Calculated properties

Within PBEsol, WGeSi [I4mm] is found to have a DOS near E_F (about ±0.2 eV) of 0.161 states/eV per atom.
K2CaH2I2 [P4/mmm] was studied in SevenNet-0+D3(BJ) (machine-learned potential), where its formation energy equals -1.1 eV/atom.
NiAs-type chromium monoantimonide [P6_3/mmc, No. 194] (no spin) was studied in PW91 (remark: doubtful), where its mean magnitude of the group velocity on the Fermi surface equals 1.861 10⁵ m/s.
Within GFN1-xTB (tight binding), hcp copper (at 3 GPa) (remark: without LO-TO splitting) is found to have a highest Γ-point phonon frequency of 167 cm^-1.
tetragonal Hf2HF [P-4m2, No. 115] (at 6 GPa) was studied in PBE, where its lattice constant a equals 3.206 angstrom, its unit-cell edge length c equals 5.230 angstrom, its volumetric mass density equals 11.65 g/cc and its nearest-neighbor distance averaged over all atoms equals 2.013 angstrom.
NbTiGe2 [Pmmm] was studied in PBEsol, where its formation energy equals -0.4 eV/atom.
Within PBE+D2, a freestanding sheet of magnesium diiodide (remark: doubtful: it includes the strain energy of another functional's geometry) is found to have a formation energy of -1.3 eV/atom.
hexagonal TaMo3Se8 [P-6m2, No. 187] (-0.8% biaxial strain in the (0001) plane) was studied in PBE (remark: doubtful), where its DOS near E_F (about ±0.4 eV) equals 0.205 states/eV per atom.
Within PBE+U, tetragonal AgFeSbO4 [P4_322, No. 95] is found to have a lattice constant a of 6.598 angstrom and a unit-cell edge length c of 8.566 angstrom.
Within PBE, monoclinic PtNi3Ge4 [Pm, No. 6] (+3% biaxial strain in the (001) plane) is found to have a largest Ge–ligand distance in the first coordination shell of 2.954 angstrom and an out-of-plane strain ε_⊥ for the (001) orientation of -3.389 %.
Within PBE, KBiHf2O6 [Amm2] (+0.8% biaxial strain in the (001) plane) is found to have a lattice constant a of 8.369 angstrom, a unit cell dimension b of 5.859 angstrom, a unit-cell edge length c of 5.929 angstrom, a volumetric mass density of 8.008 g/cc, a nearest-neighbor distance averaged over all atoms of 2.154 angstrom and a shortest Bi–X distance (X in the first shell) of 2.175 angstrom.
HfTi2Si2 [I4/mmm] was studied in PBEsol, where its DOS near E_F (about ±0.2 eV) equals 0.685 states/eV per atom.
trigonal ordered Ga0.5Al0.5As [P3m1, No. 156] was studied in GFN1-xTB (tight binding), where its lowest optical-branch frequency at the BZ center (negative for an imaginary mode) equals 43.75 cm^-1.
hexagonal LaH2F [P6/mmm, No. 191] (-1% uniaxial strain along [11-20]) was studied in PBEsol, where its energy difference ΔE with respect to the unstrained lattice equals 0.537 meV atom⁻¹ and its axial stress under uniaxial loading (tensile positive) equals -0.995 GPa.
monoclinic InGa3Al2P6 [Cm, No. 8] was studied in PBE, where its volume equals 22 A^3/atom.
Within PBE, rhombohedral La2FeGaO6 [R-3, No. 148] is found to have a net spin moment of 0.5 Bohr magnetons per atom.
Within PBEsol+D3(BJ), tetragonal ordered Mg0.5Hg0.5Cl2 [P-4m2, No. 115] (at 1 GPa) (remark: doubtful: it relaxed to a cell whose proportions differ from the given one's by over 8%) is found to have a volume of 22 A^3/atom.
Mg2MoN2Cl [P-6m2] was studied in revPBE, where its volume equals 14 A^3/atom.
triclinic La2FeCoO6 [P-1, No. 2] was studied in PBE+U, where its largest atomic spin magnetic moment equals 4.080 μ_B.
Within LDA, FeSi [P63/mmc] (remark: doubtful: it includes the strain energy of another functional's geometry) is found to have an energy relative to the P213 phase of 906.7 meV atom⁻¹.
eta-Cu2In was studied in rev-vdW-DF2, where its DOS near E_F (about ±0.2 eV) equals 0.193 states/eV per atom.
Mg7Ti [P-6m2] (+1.5% biaxial strain in the (0001) plane, other dimensions held) was studied in AM05, where its net spin moment equals 0.2 Bohr magnetons per atom.
rhombohedral MgZrSb2 [R-3m, No. 166] was studied in PBEsol, where its DOS near E_F (about ±0.2 eV) equals 0.361 states/eV per atom and its mean magnitude of the group velocity on the Fermi surface equals 5.566 10⁵ m/s.
Within r²SCAN+rVV10, SnCl4 [P2/c] is found to have an effective mass of electrons of 0.81 m0.
monoclinic ZrNiGe2Si2 [C2, No. 5] was studied in PET-OMat-S (machine-learned potential), where its volume equals 16 A^3/atom.
A sheet of GeS (-2% biaxial strain in its plane) was studied in PBE, where its calculated direct band gap equals 1.724 eV.
monoclinic ordered In0.625Al0.375P0.875As0.125 [Cm, No. 8] (+1.5% biaxial strain in the (001) plane) was studied in PET-OMAD-S (machine-learned potential), where its volume equals 24 A^3/atom.
Within PET-MAD-S 1.6 (machine-learned potential), trigonal Ti3Mo3C2N4 [P-3m1, No. 164] is found to have a single-crystal elastic constant C44 of 181.9 GPa, a polycrystalline Poisson's ratio ν (Hill average) of 0.244, a longitudinal sound speed in the polycrystalline material of 8.570 km s⁻¹, a polycrystalline transverse sound velocity of 4.986 km s⁻¹ and a θ_D^el of 759.5 K.
Within PBE+U, cubic NaGd3F10 [Fm-3m, No. 225] is found to have a formation energy of -4.2 eV/atom.
cubic ordered Cd0.75Zn0.25S [P-43m, No. 215] was studied in r2SCAN (remark: without LO-TO splitting), where its highest Γ-point phonon frequency equals 299 cm^-1.
Within r2SCAN, orthorhombic NiAl2 [Immm, No. 71] (-0.8% biaxial strain in the (001) plane) is found to have a DOS near E_F (about ±0.2 eV) of 0.258 states/eV per atom, a mean magnitude of the group velocity on the Fermi surface of 7.526 10⁵ m/s, an energy difference ΔE with respect to the unstrained lattice of 0.823 meV atom⁻¹ and an average in-plane normal stress (+ tensile, − compressive) of -1.165 GPa.
Within PBEsol, tetragonal KAgO [I4/mmm, No. 139] is found to have a harmonic mean of the directional hole effective masses of 2.998 m0.